Sn2Pb4S4TeSe in Amm2, No. 38
functional: PBEsol
calculated minimum vertical band gap: 0.710 eV

YLaO3 in C2/m, No. 12, ε_biax = -2% in the (001) plane
functional: SevenNet-0 (machine-learned potential)
strain energy: 9.198 meV per atom
avg. in-plane stress (+ = tension): -4.889 GPa

CdZnO2 in P-4m2, -1.2% biaxial strain in the (001) plane
functional: PBEsol
cell volume per atom: 14 Å^3/atom

ReMo3S8 in Imm2
functional: PBE+D3(BJ)
density of states N(E) averaged over approximately E_F ± 0.4 eV: 0.242 states/eV per atom

Sn3SSe5 in P3m1, No. 156
functional: PBEsol
remark: doubtful: it includes the strain energy of another functional's geometry
formation energy per atom: -0.4 eV/atom

Sr5Sb3O12 in P-1, No. 2
functional: MACE-MPA-0 (machine-learned potential)
wavenumber of the lowest-lying optical phonon at the Brillouin zone centre (negative if imaginary): 81.04 cm^-1

PtPdNiSi6 in Imm2
functional: PBEsol
formation energy per atom: -0.4 eV/atom

AgRb2PO4 in P2_1/m, No. 11, under 9 GPa
functional: PBE0@PBE
calculated band gap E_g: 5.2 eV

Sn3SiGe4 in Amm2
functional: PBE
cell volume per atom: 28 Å^3/atom

MoNbTa2P4 in P3m1, No. 156, ε_biax = +1.5% in the (0001) plane
functional: LDA (VWN)
density of states N(E) averaged over approximately E_F ± 0.2 eV: 0.303 states/eV per atom

MgZnO2 in R-3m, -2% uniaxial strain along [0001]
functional: HSE06@PBE
calculated band gap E_g: 4.6 eV
measured: Mg0.5Zn0.5O (alloy): band gap = 4.5 eV (film)

NiMnCoO4 in Imma, No. 74
functional: PBE+U
cell volume per atom: 11 Å^3/atom